First-principles data

| compound | theory | remark | result |
|---|---|---|---|
| TiTe2(0001)/MgAu(100), fit 4 | r2SCAN+rVV10 | - | ideal work of separation (W_sep) 1.09 J m-2; minimum distance across the interface d_min 2.85 angstrom; contact potential difference Φ(TiTe2) − Φ(MgAu) 1.62 eV |
| F-43m AlP(110) on R-3 BaSnF6(11-20) | r2SCAN+rVV10 | - | ideal work of separation (W_sep) 0.872 J m-2; minimum distance across the interface d_min 1.70 angstrom; dipole-induced potential shift at the interface 0.975 eV |
| Fm-3m HfO2(110) on F-43m SiGe(110) | r2SCAN+rVV10 | - | ideal work of separation (W_sep) 1.36 J m-2; minimum distance across the interface d_min 1.66 angstrom; dipole-induced potential shift at the interface -1.32 eV |
| Tc(10-11)/AlN(11-20) | r2SCAN+rVV10 | this method failed a lab check: work of separation | ideal work of separation (W_sep) 2.87 J m-2 |
| SrCl2(111)/Mg2Sn(111) | r2SCAN+rVV10 | - | ideal work of separation (W_sep) 0.543 J m-2; minimum distance across the interface d_min 2.50 angstrom; dipole-induced potential shift at the interface -0.432 eV |
| P4/nmm LiOH(001) on Fm-3m NaH(100), fit 2 | r2SCAN+rVV10 | - | ideal work of separation (W_sep) 0.389 J m-2; minimum distance across the interface d_min 1.52 angstrom; dipole-induced potential shift at the interface -1.15 eV |
| Fm-3m KCl(100) on P-4m2 InGaSb2(100) [zincblende (110)], fit 2 | r2SCAN+rVV10 | - | ideal work of separation (W_sep) 0.226 J m-2; minimum distance across the interface d_min 2.86 angstrom; dipole-induced potential shift at the interface -1.22 eV |
| P63mc GaN(11-20) on C2/c NdNbO4(010) | r2SCAN+rVV10 | - | ideal work of separation (W_sep) 1.91 J m-2; minimum distance across the interface d_min 1.91 angstrom; dipole-induced potential shift at the interface 0.280 eV |
| V2C(111)/monoclinic HfO2(11-1) | r2SCAN+rVV10 | this method failed a lab check: work of separation | ideal work of separation (W_sep) 2.45 J m-2 |
| Ta(110)/GaSb(110) | r2SCAN+rVV10 | this method failed a lab check: work of separation | ideal work of separation (W_sep) 2.51 J m-2 |
| InP(100)/Al4CO4(010) | r2SCAN+rVV10 | - | ideal work of separation (W_sep) 1.27 J m-2; minimum distance across the interface d_min 2.17 angstrom; dipole-induced potential shift at the interface 0.775 eV |
| Pm-3m SrTiO3(100) on P42/nmc ZrO2(001) | r2SCAN+rVV10 | - | ideal work of separation (W_sep) 1.68 J m-2; minimum distance across the interface d_min 1.92 angstrom; dipole-induced potential shift at the interface -0.746 eV |